At the DFT-r2SCAN level, Mg19SiN10Te2 [P6_3/mmc] shows an enthalpy of formation of -0.74 eV/atom.
At the PBEsol+DMFT at 600 K with a fixed double counting, paramagnetic level, Co6NiPd [Fm-3m] (double counting: fixed, bands: pbesol, kelvin: 600) shows a paramagnetic DMFT band gap of 0.0 eV, a DMFT mass renormalization of 2.71, a coefficient of the T-linear electronic heat capacity per formula unit in DMFT of 164.5 mJ/(mol K²), a max. long-lived local moment mz (DMFT, PM phase) of 1.05 Bohr magnetons and a maximum instantaneous local moment along a single axis (DMFT) of 1.70 Bohr magnetons.
According to DFT-r2SCAN, CaGaSb2 [Pmc2_1] has an enthalpy of formation of -0.61 eV/atom.
According to DFT-r2SCAN, Na4Li2ZrTi3Te9 [P3m1] (remark: the magnetic order is undecided) has a net magnetic moment μ of 0.19 μ_B/atom.
At the r2SCAN+U level, NiCrRhO4 [Imma] shows a bulk modulus B0 of 187 GPa.
According to DFT-r2SCAN, Hf2B [P-6m2] has an enthalpy of formation of -0.53 eV/atom.
At the DFT-HSE06 level, CaZnS2 [Cmc2_1] shows a calculated lowest direct bandgap of 3.70 eV.
According to DFT-r2SCAN, Cu5RuO4 [P-1] has a D_calc of 6.90 g/cm³, a formation energy ΔEcp relative to the most competing phases of 48 meV per atom, a cohesion energy of 4.33 eV/atom and a density of states at the Fermi level of 0.21 per eV per atom.